First-principles data

Compound, Space group, Case, Method, Remark, Result
Ru(0001) with a quarter monolayer of atomic oxygen adsorbed at hcp hollows in a (2×2) arrangement, -, "Cl atom (bonded to 3 Ru of the surface) of reacted MoCl5 (split into Cl4Mo (on Ru) and Cl (on Ru)), coverage 0.99 per nm²", r2SCAN ΔSCF on r2SCAN+rVV10 geometries, "its lab check passed, but had no case like this; other products may be lower", Cl 2p3/2 core-electron binding energy (CEBE) from E_F on a scale anchored to one measured line 198.35 eV
hexagonal titanium diboride (TiB2), "P6/mmm, hexagonal", W interstitial defect, PBEsol on r2SCAN geometries, not checked against measurements; may not be converged with the cell's size; it pushes an atom of Ti off its site, E_sol(W) vs. bulk W 12.76 eV
nitrogen–lutetium neutral-atom pair in isolation, -, "lowest electronic state found, the interaction energy over the bare nuclei's repulsion", scalar-relativistic r2SCAN, not checked against measurements, screening function at r = 0.5 Å 0.0517; screening function at r = 0.6 Å 0.0342; screening function at r = 0.7 Å 0.0224; screening function at r = 0.8 Å 0.0144; screening function at r = 0.9 Å 0.00908; screening function at r = 1 Å 0.00564
CHNH* → HCN* + H* on the Si-terminated C54-TiSi2(111) surface, -, -, optB88-vdW//rev-vdW-DF2, the same calculation in rev-vdW-DF2 missed its lab check, barrier height from the adsorbed reactant to the transition state 1.20 eV